Simulation summary

Compound, Space group, Case, Method, Remark, Result
gaseous HfF(NH3), -, name: amminefluorohafnium, ωB97M-V//ωB97X-D3(BJ), -, ground-state spin multiplicity 2
"β-Si3N4 (0001) surface with NH2 and NH densities of 6.0 and 6.0 nm⁻², respectively", -, "reaction N-SiH2Cl* + NH3 → N-SiH2(NH2)* + HCl (co-reactant's ligand exchange; following N-H* + SiH2Cl2 → N-SiH2Cl* + HCl; the grafted Si is bonded to one NH of the surface), 1.50 nm² supercell", rev-vdW-DF2//r2SCAN+rVV10, r2SCAN+rVV10 missed its lab check on barriers, "activation barrier (from the adsorbed state) 0.53 eV; transition-state energy (relative to the separated reactants) 0.24 eV; reverse barrier (from an intermediate) 0.30 eV; overall barrier (largest rise from any state to a later one, desorption included) 0.88 eV"
a 3-atom W cluster on monolayer 1T-HfS2, -, "lowest form found, unreacted with the surface", rev-vdW-DF2, the same calculation in r2SCAN+rVV10 missed its lab check; rests on an intact structure that is metastable against reacting with the surface, binding energy per atom against isolated adatoms (positive if bound) 0.26 eV; energy to detach one atom as an isolated adatom 1.43 eV; energy per atom relative to the bulk metal 3.37 eV; binding energy per atom against free atoms (positive if bound) 5.36 eV
C on B's site beside P on N's site in free-standing monolayer h-BN, -, -, rev-vdW-DF2, the conduction band edge is a weakly bound state; such values missed their lab check, transition level below conduction band (+1/0) 2.58 eV; transition level below conduction band (0/-1) -0.07 eV
amorphous In-Zn oxide (In:Zn = 1:1), -, "In atom (bonded to 5 O; to 4 O without the defect; 1.88 Å from the defect) at an O vacancy (charge +2; the missing O was bonded to 3 In; nearest metals In at 1.9 Å, In at 2.1 Å, In at 2.6 Å, Zn at 2.9 Å and Zn at 3.3 Å)", DFT-r2SCAN, "such values missed their lab check, which had only other elements; a learned potential made the glass", quadrupole coupling C_Q of ¹¹⁵In 358 MHz; field-gradient asymmetry η 0.46
hydroxylated monoclinic HfO2(-111) with 2.3×10¹⁴ cm⁻² terminal and 2.3×10¹⁴ cm⁻² bridging OH groups, -, "reaction O-H* + O-Hf(OMe)3* → (O)2Hf(OMe)2* + MeOH (later ligand exchange; following O-H* + Hf(OMe)4 → O-Hf(OMe)3* + MeOH; the grafted Hf is bonded to two O of the surface), 1.31 nm² supercell", rev-vdW-DF2//r2SCAN+rVV10, r2SCAN+rVV10 missed its lab check on barriers, "activation barrier 1.76 eV; reverse barrier (from the adsorbed products) 0.00 eV; overall barrier (largest rise from any state to a later one, desorption included) 3.27 eV"
"loss of one H atom from adsorbed SiH2 to the surface, forming SiH* and H*, on Si-terminated TiSi2 (C54) (111)", -, -, optB88-vdW//rev-vdW-DF2, not checked against measurements, reaction energy (each species adsorbed separately) 0.00 eV
"Hf0.5Zr0.5O2:Ge (Pca2₁, Ge on 6.25% of cation sites)", -, "(001)-oriented film at +1% epitaxial strain, biaxial, one Hf15Zr15Ge2O64 special quasirandom structure, uniform switching through the Pbcm phase, oxygen ions passing through the cation planes", DFT-r2SCAN, not checked against measurements, "switching barrier 205.0 meV per formula unit; energy of the reversed state relative to the start, with the dopants left in place -0.8 meV per formula unit; spontaneous polarization (half the charge switched along c) 81.6 μC/cm²"
N2 interstitial in amorphous InGaZnO4, -, "mean of sites neighboring voids, ε_F at the CBM, chemical potential set by N2 gas", DFT-r2SCAN, a learned potential made the glass; not checked against measurements; without dispersion, formation energy (charge 0) 0.85 eV
"wz-AlN:Zn,Si with 8.33% Zn and 8.33% Si as percentages of all cation sites", -, "(0001) growth plane, 0% biaxial strain, disorder represented by a single quasi-random Al40Zn4Si4N48 supercell", HSE06 on r2SCAN+rVV10 geometries, this method missed its lab check, calculated band gap (counting any defect levels) 4.69 eV
"InGaZnO4:Sb (R3m, 11.1% substitution on the Zn site, [Sb] = 1.4×10²¹ cm⁻³)", -, "Ga and Zn on separate crystal planes, periodically arranged neutral dopants, cell fixed to the undoped r2SCAN one, spin-orbit interaction omitted", HSE06 on r2SCAN geometries, not checked against measurements, mean energy of the Sb p level in the conduction band (above the valence band edge) 6.23 eV; bottom of the Sb p level in the conduction band (above the valence band edge) 6.17 eV; top of the Sb p level in the conduction band (above the valence band edge) 6.28 eV; filling of the Sb p level in the conduction band 0.0 %; share on Sb of the Sb p level in the conduction band 30 %
H atom loss from gaseous SnH2(SiH3) to form SnH(SiH3), -, -, PBE0-D3(BJ)//ωB97X-D3(BJ), not checked against measurements, bond dissociation energy at 0 K 2.12 eV
amorphous In-Ga oxide (In:Ga = 1:2), -, "O atom (of a hydroxyl; neighbours In at 2.10 Å (which has 5 O), In at 2.15 Å (6 O); H at 0.979 Å; 0.98 Å from the defect) at interstitial H (charge -1; as a hydroxyl; nearest metals Ga at 2.5 Å, In at 2.6 Å, Ga at 2.7 Å, In at 2.7 Å and In at 3.5 Å)", HSE06 on r2SCAN geometries, "such values missed their lab check; a learned potential made the glass; metals trap two of the electrons, and in HSE06 such forms are almost never as stable as charge +1; includes a lasting rearrangement of the glass", quadrupole coupling C_Q of ¹⁷O 6.79 MHz; field-gradient asymmetry η 0.55
SiO2/Si(110) (model 2), -, mean line of the regular Si atoms inside the Si in a stack, PBEsol on HSE06 geometries, one small model of the interface; the frozen core made Si's shifts 12% too large in test molecules, standard deviation over atoms of the initial-state Si 2p shift 0.09 eV
amorphous In-Ga oxide (In:Ga = 1:5), -, "Ga atom (bonded to 5 O; to 6 O without the defect; 2.33 Å from the defect) at an O vacancy holding one H (charge +1; as H on metal; the missing O was bonded to 1 In and 2 Ga; nearest metals Ga at 1.8 Å, In at 2.2 Å, Ga at 2.3 Å, Ga at 3.4 Å and Ga at 3.7 Å)", DFT-r2SCAN, such values missed their lab check; a learned potential made the glass, quadrupole coupling C_Q of ⁷¹Ga 23.4 MHz; field-gradient asymmetry η 0.40
fragmentation of a C6 chain adsorbed on Al-terminated Al3Ti(110) into 2 surface-bound CCC species, -, chain-C6: a chain of bare carbon atoms, RPBE//rev-vdW-DF2, the surface itself rearranges, activation barrier from the adsorbed reactant 0.34 eV
wurtzite GaN, "P63mc, #186", "(Sn_Ga–V_Ga) defect complex, charge -1, spin 1/2, about C1 symmetry, nucleus: N with 4 Ga at 1.94 to 1.96 Å, 2.97 Å from the atom with the most spin, the higher in isotropic coupling's size of 2 such", r2SCAN on HSE06 geometries, -, quadrupole coupling eQVzz/h of ¹⁴N -0.06 MHz; net spin on the atom (in its Voronoi cell) 0.040 electrons
W(NtBu)2(NMe2)2 adsorbed on bare Co(0001), -, "undissociated, 0.68 molecules/nm²", rev-vdW-DF2, the same calculation in r2SCAN+rVV10 missed its lab check, adsorption energy (negative if bound) -2.11 eV
glassy Ga2O3, -, "O atom (bonded to 3 Ga; 2.82 Å from the defect) at an O vacancy (charge 0; the missing O was bonded to 3 Ga; nearest metals Ga at 1.5 Å, Ga at 1.7 Å, Ga at 2.0 Å, Ga at 2.8 Å and Ga at 3.1 Å)", DFT-r2SCAN, not checked against measurements; a learned potential made the glass; with the core hole its sign may differ, initial-state O 1s binding-energy shift (relative to its element's mean in the defect-free film) -0.46 eV; initial-state O 1s binding-energy shift (relative to the same atom without the defect) 0.07 eV
adsorbed layer of CH3C on Al-terminated RuAl(100), -, supercell area of 1.07 nm², r2SCAN+rVV10//rev-vdW-DF2, not checked against measurements, "mean formation energy per adsorbate (0.9 per nm², against CH4(g) and H2(g)) 3.10 eV; mean formation energy per adsorbate (2.8 per nm², against CH4(g) and H2(g)) 2.97 eV; mean formation energy per adsorbate (3.7 per nm², against CH4(g) and H2(g)) 2.94 eV; mean formation energy per adsorbate (4.7 per nm², against CH4(g) and H2(g)) 2.95 eV; mean formation energy per adsorbate (5.6 per nm², against CH4(g) and H2(g)) 2.95 eV; mean formation energy per adsorbate (6.5 per nm², against CH4(g) and H2(g)) 2.99 eV"
"Si(100)-(2×1) slab fully H-capped at the dimers, one H per dimer atom", -, "etch step (*Ge)2(*SiH)SiF + HF(g) + H2O(g) → (*Ge)2SiF2 + *SiH2 + H2O(g) (HF breaking the Si-Si dimer bond, with H2O as the proton's relay; Ge in place of two of the site's Si neighbours), 1.18 nm² supercell", HSE06-D3(BJ)//r2SCAN+rVV10, r2SCAN+rVV10 missed its lab check on barriers, activation barrier (from the adsorbed state) 1.09 eV; transition-state energy (relative to the separated reactants) 0.36 eV; reverse barrier (from the adsorbed products) 1.94 eV
a free-standing (001) film of 2 cation layers cut from polar orthorhombic (Pca21) ZrO2, -, "polar axis c, 1×2 cell, with 1 × (O²⁻ added on the positive face and O²⁻ taken off on the negative face) per 53 Å² cell, faces named by its polarization as cut", r2SCAN+rVV10, "not checked against measurements; the film left that phase as it relaxed, and what it became depends on the search", mean cation Bader charge in cation layer 1 (counted from the polarization's positive face) 2.59 e; mean cation Bader charge in cation layer 2 (counted from the polarization's positive face) 2.58 e
interstitial W in amorphous WN, -, "atom relaxed after insertion at the largest voids, unweighted mean over sites", RPBE on r2SCAN geometries, not checked against measurements; a learned potential made the glass, solution energy (against bulk W) 0.89 eV
the reaction cyclo[C(CH3)CH2CH2CH2CH]* → cyclo[C(CH3)CH2CH2CHCH]* + H* on Ir(111), -, -, rev-vdW-DF2, not checked against measurements, reaction energy (each species adsorbed separately) -0.31 eV
"ZrO2:Mg (Pca2₁, 3.12% cation-site substitution, 1.56% of O sites vacant for charge balance)", -, "(001)-oriented film at 0% epitaxial strain, biaxial, one Zr31MgO63 special quasirandom structure, uniform switching through the Pbcm phase, oxygen ions passing through the cation planes", DFT-PBEsol, not checked against measurements, "switching barrier 131.5 meV per formula unit; energy of the reversed state relative to the start, with the dopants left in place 0.0 meV per formula unit; spontaneous polarization (half the charge switched along c) 65.4 μC/cm²"
bare molybdenum(110), -, "reaction [C4H9O3P]H* + MoOCl4 → [C4H9O3P]MoOCl3* + HCl at a full inhibitor layer of butylphosphonic acid (bound by BuPO3H2 → PC4H10O3* + ½ H2; 5.9 per nm²), surface cell area 1.54 nm²", optB88-vdW//r2SCAN+rVV10, "not checked against measurements; from a constrained structure, not a true saddle; its electronic state is in doubt; the adsorbed precursor is ionized, so this holds only at about one per cell", activation barrier (from the adsorbed state) 5.20 eV
"TiN(111) slab capped by a complete O plane in place of the next N plane, with one O–H bond per three capping O atoms", -, "O atom (bonded to O, and to Ti of the surface; one of 2 alike) of intact adsorbed O2, surface coverage 1.08 nm⁻²", r2SCAN ΔSCF on r2SCAN+rVV10 geometries, "not checked against measurements; an idealized termination; at best metastable, as a reacted form is lower; a bond of the surface opens", "core-level O 1s binding-energy shift (relative to O bonded to 2 H in gaseous H2O, after adding the adsorbate-free surface's work function) -4.98 eV; initial-state part of the O 1s shift (relative to O bonded to 2 H in gaseous H2O, after adding the adsorbate-free surface's work function) 0.21 eV; final-state (screening) part of the O 1s shift (relative to O bonded to 2 H in gaseous H2O, after adding the adsorbate-free surface's work function) -5.19 eV"
gaseous FeCp(NH2)⁺, -, "quartet, cation of: amido(cyclopentadienyl)iron", ωB97M-V//ωB97X-D3(BJ), a structure keeps a stray imaginary mode, electronic energy of the doublet relative to the quartet 0.17 eV; electronic energy of the sextet relative to the quartet 0.26 eV
gas-phase oxidative addition Rh(C2H4)Cp + H2 → RhH2(C2H4)Cp, -, -, transition-state theory with Eckart tunneling on PBE0-D3(BJ)//ωB97X-D3(BJ), "the same calculation in ωB97M-V missed its lab check on rates; in ωB97M-V at 300 °C it's limited by collisions, so only an upper bound; overstated, as the saddle lies below the reactants; may be far slower at low pressure", "log10 of the rate constant in cm³ molecule⁻¹ s⁻¹ (100 °C, high-pressure limit) -8.8; log10 of the rate constant in cm³ molecule⁻¹ s⁻¹ (200 °C, high-pressure limit) -8.8; log10 of the rate constant in cm³ molecule⁻¹ s⁻¹ (300 °C, high-pressure limit) -8.7; log10 of the rate constant in cm³ molecule⁻¹ s⁻¹ (400 °C, high-pressure limit) -8.7"
amorphous La2Si2O7, -, "reaction La-O + H2O → La-OH + H-O of one molecule with one La-O bond, at one 2.16 Å bond picked for a low transition state, with the attacked La bonded to 6 O, and the leaving O to 3 La at angles of 127° and 138° to the bond, at the transition state", r2SCAN+rVV10, a learned potential made the glass; the attacked bond doesn't fully break; a higher saddle may lie on the way, Bader charge of the attacked La 2.23 e; Bader charge of the leaving O -1.34 e; Bader charge of the molecule's O -1.30 e; Bader charge of the transferred H 0.60 e
gas-phase reaction WOCl4 + N2H4 → WO(NH2NH)Cl3 + HCl, -, -, ωB97M-V//ωB97X-D3(BJ), this method missed its lab check on transition metals' reaction enthalpies, reaction enthalpy at 298 K -35.2 kJ/mol; Gibbs energy of reaction at 100 °C and 1 bar -27.0 kJ/mol; Gibbs energy of reaction at 200 °C and 1 bar -25.1 kJ/mol; Gibbs energy of reaction at 300 °C and 1 bar -23.5 kJ/mol; Gibbs energy of reaction at 400 °C and 1 bar -22.0 kJ/mol
Rh, "Fm-3m, #225", "tensile axis ∥ [111], all other σ_ij = 0", DFT-r2SCAN, "run without spin, though a magnetic state lies lower at the highest stress; past the first instability in r2SCAN", "transverse strain (along [1-10], at 10% tensile strain) -1.6 %; transverse strain (along [1-10], at 12.5% tensile strain) -1.9 %; transverse strain (along [1-10], at 15% tensile strain) -2.3 %; transverse strain (along [1-10], at 17.5% tensile strain) -2.5 %; transverse strain (along [1-10], at 20% tensile strain) -2.8 %; transverse strain (along [1-10], at 22.5% tensile strain) -3.0 %"